Calculated properties

With PBEsol, we obtain for the band of the bend of OH bonded to Ge (one mode per cell) at the reacting site after the step H2O(g) → OH* + H* (at neighbouring atoms of two dimers in one row (bare Ge and bare Ge)) on clean Si(001)-2×1 (2.4 nm² cell) (remark: not checked against measurements; the product may have lower forms) an absolute IR intensity A per cell (E-field perpendicular to the surface) of 32 km/mol.
Calculations on the elementary step Pt(CH2CHCH2)2* → Pt(CH2CHCH2)(CH2CHCH)* + H* on the I-precovered (5.7 per nm²) Si-terminated PtSi(011) surface, axes b < a < c (lateral cell area: 1.58 nm²) with harmonic transition-state theory on rev-vdW-DF2 (remark: this method missed its lab check on clean surfaces' barriers; only an estimate, as no saddle converged; may be too fast, as any rise to the separated fragments isn't counted) yield a log10(s_r) at 300 °C, with s_r the reactive sticking coefficient without blocking by the layer of -8.3.
With PBEsol, we obtain for planar-constrained hexagonal h-AlN with 8.33% of the cations replaced by Mg and 8.33% by Si (on a wurtzite-phase (0001) template at -2% epitaxial strain, single quasirandom Al40Mg4Si4N48 supercell) (remark: not checked against measurements) an energy referenced to the wurtzite film of 541.2 meV per formula unit.
Calculations on Ir diffusion by exchange with a vacancy in Re (rhenium) (P63/mmc, No. 194) (Re-site substitutional–vacancy pair, vacancy also on the Re site) with optB86b-vdW on r²SCAN geometries (remark: the same calculation in r2SCAN missed its lab check on differences between solutes) yield an activation energy of diffusion with equilibrium vacancies of 5.63 eV and an activation energy of diffusion at a fixed vacancy concentration of 2.30 eV.
Calculations on dissolved Mn in RuSi (ruthenium monosilicide) (Pm-3m, No. 221) (Δμ_i ≤ 0 and vacancy E_f ≥ 0 as the only bounds on the rich limits, no limits from other compounds) with r2SCAN (remark: this method missed its lab check; may not be converged with the cell's size; this route is in doubt) yield an equilibrium activation energy for diffusion by the Si vacancy mechanism, relative to its most stable site (Ru-rich limit) of 3.32 eV and an activation energy for Si-vacancy-mediated diffusion at equilibrium under Si-rich conditions, referenced to the most stable site of 4.11 eV.
Calculations on a Zn atom (bonded to 4 O at 1.91 to 1.97 Å) in amorphous Ga-Zn-O with Ga:Zn = 2:1 (quenched, defect-free, sample ID 3) with LAK on r²SCAN geometries (remark: such values missed their lab check; a learned potential made the glass) yield a ⁶⁷Zn quadrupole coupling constant (C_Q) of 18.7 MHz.
With r²SCAN+rVV10, we obtain for the band of the bend of CH bonded to two C and Ir (the 5th highest in wavenumber of 5 such; 3 modes per cell) at the reacting site after the step RuCp2 → Ru(C5H5)* + C5H5* on bare (111)-oriented Ir (A_cell = 1.0 nm²) (remark: such values missed their lab check in r2SCAN+rVV10; the product may have lower forms) an ω_harm (lowest mode of the band) of 831 cm^-1 and a position of the band's highest-lying mode in the harmonic approximation of 860 cm^-1.
Calculations on In on Ga's site next to interstitial H in wurtzite GaN (P63mc) (in its lowest form at each charge) with HSE06 (remark: not checked against measurements) yield a change in defect formation energy at -1.5% volumetric strain under hydrostatic deformation, charge state -1, Fermi level at the VBM of 211 meV, a change in defect formation energy at +1.5% volumetric strain under hydrostatic deformation, charge state -1, Fermi level at the VBM of -206 meV, a ΔE_form (-2% biaxial strain, (001) plane, q = -1, E_F at VBM) of 299 meV, a ΔE_form (+2% biaxial strain, (001) plane, q = -1, E_F at VBM) of -446 meV, a change in defect formation energy at -1% strain under uniaxial stress along [100] for charge state -1, most favorable orientation, Fermi level at the VBM of 8 meV and a change in defect formation energy at +1% strain under uniaxial stress along [100] for charge state -1, most favorable orientation, Fermi level at the VBM of -92 meV.